Relaxed structures from a DFT study of Ni on Fe's site at the 1/2⟨111⟩ screw dislocation in Fe (Im-3m)

They can include metastable forms and reference structures, such as a clean host or a free molecule. Learned potentials proposed many of the starting structures, and made any amorphous part.

The defect in the perfect supercell (Fe215Ni, net moment 482.4 μB), relaxed in RPBE with the first 36 atoms held:
216
Lattice="18.6945 0 -0.8262 10.5157 18.2137 0 0 0 7.4357" pbc="T T T"
Fe 7.01 8.095 0
Fe 10.516 10.119 0
Fe 21.031 12.142 0
Fe 17.526 14.166 0
Fe 9.347 8.095 0.826
Fe 5.842 10.119 0.826
Fe 16.358 12.142 0.826
Fe 19.863 14.166 0.826
Fe 8.179 6.071 1.652
Fe 8.179 10.119 1.652
Fe 18.695 12.142 1.652
Fe 18.695 16.19 1.652
Fe 7.01 8.095 2.479
Fe 10.516 10.119 2.479
Fe 21.031 12.142 2.479
Fe 17.526 14.166 2.479
Fe 9.347 8.095 3.305
Fe 5.842 10.119 3.305
Fe 16.358 12.142 3.305
Fe 19.863 14.166 3.305
Fe 8.179 6.071 4.131
Fe 8.179 10.119 4.131
Fe 18.695 12.142 4.131
Fe 18.695 16.19 4.131
Fe 7.01 8.095 4.957
Fe 10.516 10.119 4.957
Fe 21.031 12.142 4.957
Fe 17.526 14.166 4.957
Fe 9.347 8.095 5.783
Fe 5.842 10.119 5.783
Fe 16.358 12.142 5.783
Fe 19.863 14.166 5.783
Fe 8.179 6.071 6.61
Fe 8.179 10.119 6.61
Fe 18.695 12.142 6.61
Fe 18.695 16.19 6.61
Fe 7.012 -0.001 0
Fe 3.507 2.024 0.001
Fe 10.512 2.024 -0.001
Ni 17.526 2.022 0
Fe 7.012 4.048 0
Fe 14.016 4.051 0
Fe 3.51 6.075 -0.001
Fe 10.514 6.072 0
Fe 17.526 6.077 0
Fe 14.019 8.099 0.001
Fe 21.034 8.099 -0.001
Fe 17.526 10.12 0
Fe 7.01 12.141 0
Fe 14.022 12.141 0
Fe 10.517 14.161 -0.001
Fe 24.534 14.162 0.001
Fe 14.025 16.186 -0.001
Fe 21.03 16.189 0
Fe 24.532 18.21 0
Fe 9.346 -0.001 0.826
Fe 5.846 2.024 0.827
Fe 12.851 2.023 0.825
Fe 9.346 4.048 0.826
Fe 2.342 4.051 0.826
Fe 16.351 4.059 0.829
Fe 5.844 6.072 0.826
Fe 12.848 6.075 0.827
Fe 19.864 6.073 0.825
Fe 16.357 8.1 0.827
Fe 12.852 10.12 0.827
Fe 19.864 10.12 0.826
Fe 9.347 12.14 0.826
Fe 23.367 12.141 0.827
Fe 12.855 14.162 0.825
Fe 9.347 16.183 0.826
Fe 16.36 16.189 0.826
Fe 23.364 16.186 0.827
Fe 12.857 18.211 0.827
Fe 26.867 18.202 0.829
Fe 15.186 2.023 1.649
Fe 4.679 -0.002 1.653
Fe 11.681 -0.002 1.652
Fe 1.181 2.023 1.656
Fe 8.18 2.024 1.652
Fe 4.679 4.049 1.653
Fe 11.681 4.049 1.652
Fe 18.697 4.05 1.651
Fe 15.183 6.082 1.657
Fe 4.675 8.097 1.652
Fe 11.682 8.097 1.653
Fe 18.695 8.098 1.652
Fe 15.189 10.12 1.653
Fe 22.2 10.12 1.652
Fe 11.685 12.141 1.652
Fe 8.178 14.16 1.653
Fe 15.191 14.165 1.652
Fe 22.198 14.164 1.653
Fe 11.685 16.188 1.651
Fe 25.698 16.178 1.657
Fe 7.012 -0.001 2.479
Fe 14.02 -0.002 2.478
Fe 3.518 2.024 2.483
Fe 10.514 2.024 2.477
Fe 17.526 2.023 2.481
Fe 7.012 4.048 2.479
Fe 14.019 4.049 2.478
Fe 3.508 6.073 2.478
Fe 10.514 6.072 2.479
Fe 17.526 6.073 2.478
Fe 14.018 8.099 2.481
Fe 21.033 8.098 2.477
Fe 17.526 10.121 2.479
Fe 7.01 12.14 2.479
Fe 14.022 12.142 2.478
Fe 10.516 14.163 2.478
Fe 24.534 14.162 2.481
Fe 14.024 16.188 2.478
Fe 21.03 16.189 2.479
Fe 10.518 18.211 2.476
Fe 2.338 -0.001 3.304
Fe 9.346 -0.001 3.304
Fe 5.847 2.024 3.307
Fe 12.847 2.023 3.303
Fe 2.338 4.049 3.304
Fe 9.346 4.048 3.304
Fe 16.356 4.05 3.309
Fe 5.844 6.072 3.305
Fe 12.849 6.074 3.306
Fe 19.866 6.076 3.302
Fe 16.357 8.099 3.306
Fe 12.852 10.12 3.305
Fe 19.864 10.12 3.304
Fe 9.348 12.14 3.305
Fe 23.367 12.141 3.306
Fe 12.854 14.164 3.303
Fe 9.347 16.187 3.304
Fe 16.36 16.189 3.305
Fe 23.365 16.187 3.306
Fe 26.872 18.211 3.308
Fe 4.678 -0.002 4.133
Fe 11.68 -0.002 4.13
Fe 1.171 2.024 4.134
Fe 8.179 2.024 4.131
Fe 15.186 2.024 4.128
Fe 4.678 4.049 4.132
Fe 11.68 4.049 4.13
Fe 18.696 4.05 4.128
Fe 15.187 6.076 4.133
Fe 4.675 8.097 4.13
Fe 11.683 8.097 4.132
Fe 18.695 8.099 4.13
Fe 15.189 10.12 4.132
Fe 22.201 10.12 4.13
Fe 11.685 12.141 4.13
Fe 8.178 14.162 4.132
Fe 15.191 14.164 4.13
Fe 22.198 14.164 4.132
Fe 11.687 16.185 4.129
Fe 25.702 16.185 4.134
Fe 7.012 0 4.958
Fe 14.02 -0.002 4.958
Fe 3.511 2.024 4.96
Fe 10.511 2.024 4.955
Fe 17.526 2.024 4.956
Fe 7.012 4.048 4.958
Fe 14.019 4.048 4.958
Fe 3.509 6.074 4.956
Fe 10.514 6.072 4.957
Fe 17.526 6.074 4.958
Fe 14.019 8.098 4.959
Fe 21.034 8.099 4.955
Fe 17.526 10.121 4.957
Fe 7.01 12.14 4.958
Fe 14.022 12.141 4.957
Fe 10.517 14.162 4.956
Fe 24.535 14.163 4.959
Fe 14.024 16.187 4.956
Fe 21.03 16.189 4.957
Fe 10.517 18.211 4.954
Fe 2.338 -0.001 5.785
Fe 9.346 -0.001 5.783
Fe 5.845 2.024 5.785
Fe 12.84 2.023 5.779
Fe 2.338 4.049 5.784
Fe 9.346 4.048 5.783
Fe 16.356 4.05 5.785
Fe 5.844 6.072 5.783
Fe 12.85 6.073 5.784
Fe 19.869 6.082 5.779
Fe 16.357 8.098 5.784
Fe 12.852 10.119 5.784
Fe 19.864 10.12 5.783
Fe 9.347 12.14 5.783
Fe 23.367 12.141 5.784
Fe 12.855 14.162 5.781
Fe 9.347 16.188 5.785
Fe 16.36 16.189 5.783
Fe 23.366 16.188 5.784
Fe 26.872 18.21 5.786
Fe 4.677 -0.001 6.611
Fe 1.171 2.023 6.612
Fe 8.179 2.024 6.61
Fe 15.177 2.023 6.607
Fe 4.676 4.049 6.611
Fe 11.679 4.049 6.609
Fe 18.701 4.059 6.607
Fe 15.188 6.073 6.611
Fe 4.675 8.097 6.609
Fe 11.683 8.096 6.61
Fe 18.696 8.1 6.609
Fe 15.189 10.12 6.61
Fe 22.201 10.12 6.609
Fe 11.685 12.141 6.609
Fe 8.178 14.163 6.61
Fe 15.191 14.165 6.609
Fe 22.198 14.164 6.61
Fe 11.691 16.179 6.606
Fe 25.704 16.188 6.611
Fe 22.195 18.212 6.609
Fe 10.522 18.203 7.433
